| Compound | Space group | Method | Remark | Cell volume per atom [Å3/atom] |
|---|---|---|---|---|
| Mn₃Fe₉CoNi₂ | Cm | GGA-PBEsol | doubtful | 10.2 |